First-principles data

Task: estimate the HSE06 result for BaAgF5 (P-1).
Answer: heat of formation -2.35 eV per atom